Q: What does GGA-PBEsol give for RuCo4NiIn2 [R-3m, #166]?
A: The formation energy per atom is 0.20 eV atom⁻¹.

Task: estimate the PET-MAD-S 1.6 (machine-learned potential) result for TaNb2MoC4 [P-1, #2] (P-1-ordered).
Answer: θD from the mean sound velocity 572.3 K

Task: estimate the r2SCAN+D3(BJ) result for CdSbI [P2_1/m, #11] (remark: doubtful).
Answer: direction-averaged hole mass mh (harmonic mean) 0.224 m_0

Task: estimate the PBEsol+U result for ZrCrSb [Pnma, #62] (uniaxially strained by +1.6% along [010], zero transverse strain).
Answer: maximum local spin moment 3.869 μB

Task: estimate the GGA-PBEsol result for LiBiO2 [P6_3/mmc, #194].
Answer: electron band mass 0.40 m_0

Q: What does SCAN+rVV10 give for Mo3WSe12 [Cm, #8] (remark: doubtful: the gap is so narrow that the bands may be inverted)?
A: The electron band mass is 0.97 m_0.

Task: estimate the GGA-PBEsol result for LiCa2RuO6 [I4/m] (+1.6% uniaxial strain along [110]).
Answer: atomic volume 10.9 Å³/atom

Task: estimate the HSE result for InScGe2O7 [C2] (C2 order with 33% unlike pairs) (remark: doubtful: this method may have relaxed the cell to another structure than the given one).
Answer: ΔE relative to the C2 ordered structure (100% unlike pairs) 1.399 meV/atom

Q: What does PET-MAD-S 1.6 (machine-learned potential) give for PdSnF6 [R-3m] (remark: without LO-TO splitting)?
A: The maximum zone-center phonon frequency (no LO-TO splitting) is 547 1/cm.

Task: estimate the r²SCAN result for ilmenite-type zinc metatitanate [R-3, #148] (+1% uniaxial deformation along [0001]).
Answer: atomic volume 10.4 Å³/atom

Task: estimate the GGA-PBEsol result for Co5Pd4Ni [P3m1] (+2% uniaxial strain along [1-100]).
Answer: mean lateral strain ε_lat -0.582 %

Task: estimate the GGA-PBEsol result for MgAgAs-type ErNiSb.
Answer: net magnetization 0.95 μ_B/atom

Task: estimate the GW (G0W0 from PBE) result for InAlS3 [R3c] (-1% biaxial strain in the (0001) plane).
Answer: theoretical minimum vertical band gap 2.789 eV

Task: estimate the MACE-MPA-0 (machine-learned potential) result for Gd3ZrO [P-4m2, #115].
Answer: formation energy per atom -1.13 eV atom⁻¹

Task: estimate the HSE result for CuPN2 [I-42d].
Answer: atomic volume 9.6 Å³/atom

Task: estimate the GGA-PBEsol result for LaPd2SbAs [P4/nmm, #129].
Answer: atomic volume 20.7 Å³/atom

Q: What does OFR2 give for CoFe3PdNi3 [Imm2, #44]?
A: The electronic DOS in a window of about ±0.2 eV centered on the Fermi energy is 0.553 states/eV per atom, the spin polarization P close to the Fermi level is -54.09 % and the maximum local spin moment is 2.866 μB.

Q: What does PET-OMAD-S (machine-learned potential) give for Cu2B2S3Se [C2, #5] (42% unlike-species pairs, C2 ordering)?
A: The atomic volume is 14.4 Å³/atom.

Task: estimate the r²SCAN result for Li4CdN2 [C2/m] (-2.4% biaxial strain in the (0001) plane) (remark: doubtful).
Answer: electron band mass 0.61 m_0

Q: What does r²SCAN give for Nb6CoPt [Pm-3]?
A: The R(589 nm) is 66.88 %, the real part of the complex refractive index at 589 nm is 3.392, the extinction coefficient κ (λ = 589 nm) is 4.656, the real part of the complex refractive index at 193 nm is 1.541 and the extinction coefficient κ (λ = 193 nm) is 2.760.

Task: estimate the r²SCAN result for BaPtSn [P2_13, #198].
Answer: electronic DOS in a window of about ±0.4 eV centered on the Fermi energy 0.301 states/eV per atom

Task: estimate the r2SCAN+SOC result for La2AsSe [Fmmm, #69] (remark: doubtful: it includes the strain energy of another functional's geometry).
Answer: formation energy per atom -2.11 eV atom⁻¹

Task: estimate the SCAN result for RuAl3 [P6_3/mmc, #194] (remark: doubtful: it includes the strain energy of another functional's geometry).
Answer: formation energy per atom -0.64 eV atom⁻¹

Q: What does EAM (force field) give for Ti5TaCo6 [Cmmm, #65]?
A: The lowest q = 0 optical phonon frequency ν_opt (minus sign if imaginary) is 13.70 1/cm.

Q: What does MS-PBEl give for MnCr2SiSe6 [R3] (+1% biaxial strain in the (0001) plane)?
A: The net magnetization is 1.10 μ_B/atom.

Q: What does MACE-MPA-0 (machine-learned potential) give for Ti5MoCu4 [P4/mmm, #123] (remark: without LO-TO splitting)?
A: The maximum zone-center phonon frequency (no LO-TO splitting) is 231 1/cm.

Task: estimate the GGA-PBEsol result for Li2TlGaSe4 [Ama2].
Answer: atomic volume 24.8 Å³/atom

Task: estimate the GGA-PBEsol result for Ag4Cu3Al [I4/mmm, #139] (+3.6% uniaxial deformation along [001]).
Answer: electronic DOS in a window of about ±0.2 eV centered on the Fermi energy 0.282 states/eV per atom, E_strain 3.561 meV/atom and uniaxial stress (tension positive) 2.180 GPa

Task: estimate the HSE result for Ba2YInAg2S2Se4 [C2/m, #12] (+0.75% uniaxial deformation along [100]).
Answer: electron band mass 0.24 m_0

Task: estimate the HLE17 result for Au3Ni4Si [P4/mmm, #123] (at a pressure of 9 GPa).
Answer: electronic DOS in a window of about ±0.2 eV centered on the Fermi energy 0.604 states/eV per atom

Q: What does r2SCAN+rVV10 give for Hf3S4Te2 [P-3m1, #164]?
A: The electronic DOS in a window of about ±0.2 eV centered on the Fermi energy is 0.197 states/eV per atom.

Task: estimate the rVV10 result for C24H20ClNO2Te2 [P-1, #2].
Answer: calculated density 1.943 g/cm^3, mean nearest-neighbour (NN) spacing 1.212 Å, unit-cell edge length a 9.063 Å, lattice constant b 9.290 Å, lattice parameter c 14.50 Å and mean distance between the tellurium site and the 2 closest atoms 2.137 Å